Compound; Symmetry; Case; Method; Remark; Result; expt.
Bi23Ge2AsO40; #1; -; r2SCANh; -; V/N 15.9 Å³/atom; -
gadolinium tungsten oxide (Gd2W2O9); #14; (101)-oriented surface; r2SCAN+U; -; surface formation energy 0.91 J m-2; -
Mg3ZnTe4; Pmn21; -; r2SCAN+rVV10; -; "G 15 GPa; modulus of elasticity in tension 39 GPa"; -
Er-Ni-Al compound ErNiAl4; #63; -; r²SCAN; -; V/N 16.8 Å³/atom; -
DyIr2Si2; I4/mmm; (116) surface; r²SCAN; -; WF 4.13 eV; -
TaAl3; C2/m; -; r²SCAN; -; "mass density 6.49 g/cm3; decomposition energy (negative if stable) 350 meV/atom; cohesive energy Ec 4.70 eV atom⁻¹; electronic density of states at the Fermi level N(EF) 0.53 per eV per atom"; "TaAl3 (DO22, I4/mmm): cohesive energy 4.79 eV per atom (derived from heat of formation); TaAl3 (I4/mmm): density 7.02 g/cm³ (298 K)"
Sr-Ga compound Sr2Ga3; #63; -; r²SCAN; -; bulk modulus K 39 GPa; -
Ni2SiO4; #62; -; HSE06 (on a learned potential's structures, which DFT didn't relax again where its forces were small, with any size correction from that potential's own relaxations, and in HSE06's lattice); -; HSE06 diffusion barrier for interstitial copper along the most favourable path 0.958 eV; -
Ga3TeS3; #217; -; r²SCAN; -; magnetic moment per atom 0.00 Bohr magnetons per atom; -
ScTaGe; I4/mmm; -; r2SCAN+rVV10; -; "G 48 GPa; modulus of elasticity in tension 127 GPa"; -
BiCoC3O3; #141; -; r2SCAN+rVV10; -; E_form -0.60 eV atom⁻¹; -
(110)-oriented Heusler Ni2ZrIn surface; -; -; r²SCAN; on (110), next to Ni and Zr; r2SCAN final-state (FS) energy of NH3 split into neighbouring adsorbates -2.08 eV; -
ordered Mg0.8Cd0.2Te; #82; -; the study of doping limits (r2SCAN, against HSE06's band edges); -; "p-type doping limit relative to the valence band maximum 0.20 eV; CBM energy minus n-type Fermi-level pinning energy 0.19 eV"; -
(001)-oriented Cu2CdSiSe3S surface; #8; -; r2SCAN+rVV10; may be polar; surface formation energy 1.10 J m-2; -
Sm-Rh-Zn compound Sm2Rh3Zn; #166; (01-15)-oriented surface; r²SCAN; -; surface formation energy 1.63 J m-2; -
Ti-Ta-Sn compound Ti2TaSn; #63; -; r²SCAN; -; "mass density 9.17 g/cm3; decomposition energy (negative if stable) -7 meV/atom; cohesive energy Ec 5.41 eV atom⁻¹; electronic density of states at the Fermi level N(EF) 0.86 per eV per atom"; -
Pr-Ag-Al compound PrAgAl; #44; -; r²SCAN; 4f moments left out; magnetic moment per atom 0.00 Bohr magnetons per atom; -
β-Li3TaO4; #15; -; HSE06; -; magnetic moment per atom 0.00 Bohr magnetons per atom; -
beryllium arsenide (Be3As2); #206; -; r2SCAN+rVV10; -; bulk modulus K 85 GPa; -
calcium nickel carbide (CaNi4C); #191; -; r²SCAN; -; V/N 12.0 Å³/atom; -
ordered Sn0.75Ge0.25O2; #71; manganese at the tin position (MnSn); the study of a defect (r2SCAN, against HSE06's band edges); -; ΔHf of the defect at EF = E_VBM + Eg/2 in its most favorable growth limit 0.22 eV; -
magnesium cobalt oxide (MgCoO2); #123; -; r2SCAN+U+rVV10; -; "largest local moment 2.57 μB; magnetization 0.00 T; ferromagnetic stabilization energy relative to the lowest competing magnetic order -91 meV per magnetic atom"; -
Hg2SiO4; #60; -; r2SCAN+D4; -; bulk modulus K 36 GPa; -
Zr6C5O; #12; -; r²SCAN; -; "G 173 GPa; modulus of elasticity in tension 413 GPa"; -
platinum zinc germanide (PtZnGe); #216; (111)-oriented surface; RPBE; on the Ge side of (111), next to Ge; RPBE activation energy for O2* dissociation 0.132 eV; -
potassium barium niobium oxide (K4BaNb5O15); #12; -; r²SCAN; -; magnetic moment per atom 0.00 Bohr magnetons per atom; -
Zr-Ni-Zn compound Zr4NiZn; #97; (112)-oriented surface, non-spin-polarized; r²SCAN; -; WF 3.69 eV; -
Ag2Ga; P-62m; -; MS2; -; V/N 16.3 Å³/atom; -
(011)-oriented ZrSi2O6 surface; #15; -; r²SCAN; -; surface formation energy 1.42 J m-2; -
barium mercury cadmium sulfide (BaHg3Cd8S12); #1; -; HSEsol; -; magnetic moment per atom 0.00 Bohr magnetons per atom; -
La3Au3Bi4; I-43d; -; r²SCAN; -; bulk modulus K 70 GPa; -
BaGa2GeSe6; #1; -; HSE06; -; "calculated Eg (direct) 2.88 eV; calculated fundamental gap including spin–orbit effects 2.69 eV"; "BaGa2GeSe6 (R3): band gap 2.81 eV; BaGa2GeSe6 (trigonal, R3): band gap 2.22 eV"